With r2SCAN+U, we obtain for Fr2Ti2O5 in C2/m a computed E_gap of 4.08 eV. With r2SCAN, we obtain for GaSnF₄ in C2/m, No. 12 (remark: has imaginary modes) a lowest phonon frequency ω_min (imaginary shown as negative) of -40 cm^-1, a highest lattice vibrational frequency of 585 cm^-1 and a maximum ω_LO(Γ) of 585 cm^-1. With r2SCAN + spin-orbit coupling, we obtain for CB electrons in Sr₂ScNbO₆ in C2/m, No. 12 a thermopower S with 1e+18 carriers/cm³ at 600 K of -701 uV/K, a thermopower S with 1e+19 carriers/cm³ at 600 K of -504 uV/K, a thermopower S with 1e+20 carriers/cm³ at 600 K of -313 uV/K and a thermopower S with 1e+21 carriers/cm³ at 600 K of -147 uV/K. Calculations on fergusonite LuNbO4 in C2/c with r2SCAN yield a Lu RMS displacement per axis at 298 K of 0.065 Å, a Nb RMS displacement per axis at 298 K of 0.062 Å and an O RMS displacement per axis at 298 K of 0.081 Å.